| compound | space group | system | theory | remark | result |
|---|---|---|---|---|---|
| hexagonal lanthana | #164 | N<sub>O</sub>-Ge<sub>La</sub> complex, charge +1, spin 1/2, on the O site with 4 La at a mean 2.39 Å, about C1 symmetry, nucleus: O with 5 La at 2.41 to 2.90 Å and 1 N at 2.75 Å, 2.75 Å from the atom with the most spin | PBEsol on HSE06 geometries | this charge is never the stable one | isotropic ¹⁷O hyperfine constant A<sub>iso</sub> -20.0 MHz; anisotropic ¹⁷O hyperfine coupling constant b (A∥ = a + 2b) -27.0 MHz; oxygen-17 quadrupole coupling constant (QCC) 1.17 MHz; N↑ − N↓ in the atom's Voronoi cell 0.178 electrons |
| α-Al2O3 | R-3c | Cl on O's site next to Zr on Al's site, charge +1, spin 1/2, about C1 symmetry, nucleus: O with 3 Al at 1.85 to 2.04 Å and 1 Zr at 2.20 Å, 2.2 Å from the atom with the most spin | HSE06 | - | isotropic ¹⁷O hyperfine constant A<sub>iso</sub> -2.62 MHz; anisotropic ¹⁷O hyperfine coupling constant b (A∥ = a + 2b) -3.34 MHz; oxygen-17 quadrupole coupling constant (QCC) 2.35 MHz; asymmetry parameter η 0.84; N↑ − N↓ in the atom's Voronoi cell 0.036 electrons; integrated p spin density inside the atomic PAW sphere 0.007 electrons |
| ordered Hf<sub>0.5</sub>Zr<sub>0.5</sub>O<sub>2</sub> | #7 | Y<sub>Zr</sub>-Y<sub>Hf</sub> complex, polar orthorhombic phase, Hf and Zr in alternate (001) planes, charge -1, spin 1/2, about C1 symmetry, nucleus: O with 2 Hf at 2.12 to 2.16 Å, 1 O at 2.36 Å and 1 Y at 2.38 Å, with the most spin | r²SCAN on HSE06 geometries | this charge is never the stable one; in a test radical the isotropic part was over 25% off the all-electron value | isotropic ¹⁷O hyperfine constant A<sub>iso</sub> -78.9 MHz; anisotropic ¹⁷O hyperfine coupling constant b (A∥ = a + 2b) -90.4 MHz |
| monoclinic zirconium dioxide | #14 | Cl<sub>O</sub>-Ca<sub>Zr</sub> complex, charge 0, spin 1/2, on the O site with 3 Zr at a mean 2.09 Å, about C1 symmetry, nucleus: O with 3 Zr at 2.06 to 2.18 Å, 2.44 Å from the atom with the most spin | r²SCAN on HSE06 geometries | this charge is never the stable one; in a test radical the isotropic part was over 25% off the all-electron value | isotropic ¹⁷O hyperfine constant A<sub>iso</sub> -27.2 MHz; anisotropic ¹⁷O hyperfine coupling constant b (A∥ = a + 2b) -17.3 MHz |
| quartz-type germania | - | Si<sub>Ge</sub>-Al<sub>Ge</sub> complex, charge +1, spin 1, about C1 symmetry, nucleus: O with 1 Si at 1.60 Å and 1 Ge at 1.76 Å, 5.33 Å from the atom with the most spin | PBEsol on HSE06 geometries | - | isotropic ¹⁷O hyperfine constant A<sub>iso</sub> -0.98 MHz; anisotropic ¹⁷O hyperfine coupling constant b (A∥ = a + 2b) -7.73 MHz; oxygen-17 quadrupole coupling constant (QCC) -6.00 MHz; N↑ − N↓ in the atom's Voronoi cell 0.096 electrons |
| baddeleyite-type hafnia | - | Y<sub>Hf</sub>-N<sub>O</sub> complex, charge -1, spin 1/2, on the O site with 4 Hf at a mean 2.20 Å, about C1 symmetry, nucleus: O with 4 Hf at 2.12 to 2.30 Å, 2.6 Å from the atom with the most spin | DD-PBE0 on HSE06 geometries | this charge is never the stable one | isotropic ¹⁷O hyperfine constant A<sub>iso</sub> -12.8 MHz; anisotropic ¹⁷O hyperfine coupling constant b (A∥ = a + 2b) -5.37 MHz; oxygen-17 quadrupole coupling constant (QCC) -0.76 MHz; N↑ − N↓ in the atom's Voronoi cell 0.030 electrons |
| rock-salt magnesia | - | Tc<sub>Mg</sub>, charge +1, spin 1, about D4h symmetry, nucleus: O with 1 Tc at 2.12 Å and 5 Mg at 2.12 Å, 2.12 Å from the atom with the most spin, mean of 4 alike | DD-PBE0 on HSE06 geometries | - | isotropic ¹⁷O hyperfine constant A<sub>iso</sub> -0.19 MHz; anisotropic ¹⁷O hyperfine coupling constant b (A∥ = a + 2b) -3.07 MHz; oxygen-17 quadrupole coupling constant (QCC) -2.84 MHz; N↑ − N↓ in the atom's Voronoi cell 0.032 electrons |
| HfSiO4 | I41/amd | La on Hf's site, charge +1, spin 1, about C1 symmetry, nucleus: O with 1 Si at 1.65 Å and 2 Hf at 2.16 to 2.29 Å, 2.26 Å from the atom with the most spin | PBEsol on HSE06 geometries | the defect's images may have set the spin's place | isotropic ¹⁷O hyperfine constant A<sub>iso</sub> -16.4 MHz; anisotropic ¹⁷O hyperfine coupling constant b (A∥ = a + 2b) -22.9 MHz; oxygen-17 quadrupole coupling constant (QCC) 3.23 MHz; N↑ − N↓ in the atom's Voronoi cell 0.287 electrons |
| α-quartz SiO2 | P3221 | Hf on Si's site next to interstitial Cu, charge 0, spin 1/2, about C1 symmetry, nucleus: O with 1 Si at 1.59 Å and 1 Hf at 1.93 Å, 4.04 Å from the atom with the most spin | DD-PBE0 on HSE06 geometries | this charge is never the stable one | isotropic ¹⁷O hyperfine constant A<sub>iso</sub> -16.8 MHz; anisotropic ¹⁷O hyperfine coupling constant b (A∥ = a + 2b) -0.93 MHz; oxygen-17 quadrupole coupling constant (QCC) -2.89 MHz; N↑ − N↓ in the atom's Voronoi cell 0.008 electrons |
| bixbyite In2O3 | Ia-3 | Hf on In's site next to a vacancy of In, charge -1, spin 1/2, on the In site with 6 O at a mean 2.18 Å and the In site with 6 O at a mean 2.19 Å, about C1 symmetry, nucleus: O with 4 In at 2.14 to 2.27 Å, 2.67 Å from the atom with the most spin | r²SCAN on HSE06 geometries | this charge is never the stable one; in a test radical the isotropic part was over 25% off the all-electron value | isotropic ¹⁷O hyperfine constant A<sub>iso</sub> -5.42 MHz; anisotropic ¹⁷O hyperfine coupling constant b (A∥ = a + 2b) -9.63 MHz |
| beta-gallium(III) oxide | - | Li<sub>i</sub>-Li<sub>Ga</sub> complex, charge 0, spin 1/2, on the Ga site with 4 O at a mean 1.84 Å, about C1 symmetry, nucleus: O with 2 Ga at 1.88 to 2.00 Å and 1 Li at 1.90 Å, with the most spin | HSE06 | a lower, rearranged state exists | isotropic ¹⁷O hyperfine constant A<sub>iso</sub> -66.7 MHz; anisotropic ¹⁷O hyperfine coupling constant b (A∥ = a + 2b) -124 MHz; oxygen-17 quadrupole coupling constant (QCC) -12.6 MHz; asymmetry parameter η 0.59; N↑ − N↓ in the atom's Voronoi cell 0.805 electrons; net s-electron spin within the atom's projector augmented-wave sphere 0.014 electrons |
| rutile SnO2 | P42/mnm | Co on Sn's site, charge +1, spin 1, about C2v symmetry, nucleus: O with 1 Co at 1.99 Å and 2 Sn at 2.28 Å, 1.99 Å from the atom with the most spin | PBEsol on HSE06 geometries | the ground state is unsure; another electronic state than HSE06's; not a gapped ground state in this method | isotropic ¹⁷O hyperfine constant A<sub>iso</sub> -6.27 MHz; anisotropic ¹⁷O hyperfine coupling constant b (A∥ = a + 2b) -23.2 MHz; oxygen-17 quadrupole coupling constant (QCC) 2.42 MHz; N↑ − N↓ in the atom's Voronoi cell 0.302 electrons |